First-principles data

Crystal	Symmetry	Case	Functional	Computed energy gap [eV]	experimental value
PbSn4Te5(1 1 0)	I4/mmm	t_film = 6.4 Å	DFT-HSE06	1.10	-
C	Fd-3m	(110) surface, 7.5 Å film, hydrogen-capped	DFT (LDA)	2.88	bulk C (diamond, Fd-3m): band gap = 5.4 eV (0 K)
ordered Hf0.5Ti0.5O2	I-4m2	-	GLLB-SC	4.41	Hf0.5Ti0.5O2 (orthorhombic, Pbcn): optical gap = 3.42 eV (nanostructure, nanocrystalline sputtered film, allowed indirect transition, optical transmission)
ZnGeS3	-	nanosheet	PBE+D3(BJ)	0.00	-
NbO	-	thin film exposing the (110) face, thickness ≈ 8 Å, Ru substituted for the outermost Nb	DFT-PBEsol	0.00	-
wurtzite MgO	P63mc	-	DFT-HSE06	5.09	MgO (magnesia, Fm-3m): band gap = 7.8 eV
CaF2	Fm-3m	-	rSCAN	7.97	band gap = 12.0 eV (approximate value)
B3AlP2As2	Cm	-	PBEsol+D3(BJ)	0.00	-